First-principles data

crystal  case  method  remark  result
Si(001)-(2×1) surface terminated with hydrogen except at the reaction site  band of the symmetric B-H stretch of BH2 bonded to Ge and Si (one mode per cell) at the reacting site after the step B2H6(g) → BH3* + BH3(g) (at the two atoms of one dimer (bare Si and bare Ge)), cell area 2.4 nm²  r²SCAN+rVV10  the product may have lower forms  harmonic vibrational frequency 2528 cm⁻¹; ν_anh (Morse estimate) 2425 cm⁻¹; harmonic frequency of the deuterated isotopologue (D replacing H) 1823 cm⁻¹
NH2-terminated α-cristobalite SiO2(101) (4.9 NH2/nm²)  band of the umbrella of CH3 bonded to N (3 modes per cell) at the reacting site after the step N-H* + Hf(NEtMe)4 → N-Hf(NEtMe)3* + HNEtMe, cell area 1.6 nm²  r²SCAN+rVV10  such values missed their lab check in r2SCAN+rVV10; one of several forms of this termination; the product may have lower forms  intensity-weighted mean harmonic frequency 1435 cm⁻¹; harmonic frequency of the deuterated isotopologue (D replacing H) 1113 cm⁻¹